First-principles data

CuCoSeTe (R3m, #160) was studied in GGA-PBE, where its density of states N(E) averaged over approximately EF ± 0.2 eV equals 0.678 states/eV per atom and its mean Fermi velocity ⟨vF⟩ equals 3.551 10⁵ m/s. Within GGA-PBEsol, NiInSn (Cm) (remark: doubtful) is found to have a density of states N(E) averaged over approximately EF ± 0.2 eV of 0.420 states/eV per atom. Within GGA-PBEsol, Au (Fm-3m, #225) (+0.8% uniaxial strain along [001]) is found to have a density of states N(E) averaged over approximately EF ± 0.2 eV of 0.285 states/eV per atom, a mean Fermi velocity ⟨vF⟩ of 13.36 10⁵ m/s, an E(ε) − E(0) of 0.116 meV per atom and a tension-positive uniaxial stress of 0.277 GPa. Within rev-vdW-DF2, Zr2CN (R-3m) (+1% biaxial strain in the (0001) plane) is found to have a density of states N(E) averaged over approximately EF ± 0.2 eV of 0.256 states/eV per atom and a mean Fermi velocity ⟨vF⟩ of 8.030 10⁵ m/s. ScB2 (P6/mmm, #191) (on the lattice of YB2) was studied in r²SCAN, where its density of states N(E) averaged over approximately EF ± 0.2 eV equals 0.341 states/eV per atom and its mean Fermi velocity ⟨vF⟩ equals 5.767 10⁵ m/s. RuFe3Pb4 (R3, #146) was studied in GGA-PBE, where its density of states N(E) averaged over approximately EF ± 0.2 eV equals 0.605 states/eV per atom, its electron spin polarization in an energy window around EF equals -26.44 % and its largest atomic spin magnetic moment equals 2.544 μ_B. B2 TiOs (Pm-3m, #221) was studied in GGA-PBE, where its density of states N(E) averaged over approximately EF ± 0.2 eV equals 0.192 states/eV per atom, its mean Fermi velocity ⟨vF⟩ equals 7.416 10⁵ m/s, its Drude plasma energy ħω_p averaged over directions equals 4.383 eV and its (ρλ)_avg over directions equals 19.72 10⁻¹⁶ Ω m². Within DFT-LDA, Ag2Cu3AuSn2 (Pm, #6) is found to have a density of states N(E) averaged over approximately EF ± 0.2 eV of 0.268 states/eV per atom. Within GGA-PBEsol, HoNiSb (F-43m, #216) is found to have a density of states N(E) averaged over approximately EF ± 0.2 eV of 2.199 states/eV per atom, a mean Fermi velocity ⟨vF⟩ of 0.692 10⁵ m/s, an electron spin polarization in an energy window around EF of -90.69 % and a largest atomic spin magnetic moment of 3.692 μ_B. Within GGA-PBE, δ′-NbN (P63/mmc) (started as NiAs type) is found to have a density of states N(E) averaged over approximately EF ± 0.2 eV of 0.305 states/eV per atom, a mean Fermi velocity ⟨vF⟩ of 4.610 10⁵ m/s and an energy per atom referenced to the WC-type structure of 153.8 meV per atom. Within GGA-PBE, TiWCr2C2 (P4mm, #99) is found to have a density of states N(E) averaged over approximately EF ± 0.2 eV of 0.603 states/eV per atom. Within GGA-PBEsol, ZrAl2Sn (Pmm2, #25) is found to have a density of states N(E) averaged over approximately EF ± 0.2 eV of 0.403 states/eV per atom. MnRuPtCo (P4mm) (on the lattice of MnFePtCo) was studied in GGA-PBEsol, where its density of states N(E) averaged over approximately EF ± 0.2 eV equals 1.276 states/eV per atom, its mean Fermi velocity ⟨vF⟩ equals 2.194 10⁵ m/s, its electron spin polarization in an energy window around EF equals -8.17 % and its largest atomic spin magnetic moment equals 3.193 μ_B. MoP (P-6m2) (+2% biaxial strain in the (10-10) plane) was studied in r²SCAN, where its density of states N(E) averaged over approximately EF ± 0.2 eV equals 0.376 states/eV per atom, its mean Fermi velocity ⟨vF⟩ equals 6.322 10⁵ m/s, its E(ε) − E(0) equals 16.30 meV per atom and its mean in-plane stress (negative in compression) equals 9.035 GPa. 1T-RhTe2 (P-3m1) (-1.2% biaxial strain in the (0001) plane) was studied in PBE+rVV10L, where its density of states N(E) averaged over approximately EF ± 0.2 eV equals 0.538 states/eV per atom, its mean Fermi velocity ⟨vF⟩ equals 6.305 10⁵ m/s, its E(ε) − E(0) equals 2.802 meV per atom and its mean in-plane stress (negative in compression) equals -1.581 GPa. Within LAK, VTi3Si2Ge2 (Pm, #6) (+2.4% biaxial strain in the (010) plane, other dimensions held) is found to have a density of states N(E) averaged over approximately EF ± 0.2 eV of 0.504 states/eV per atom.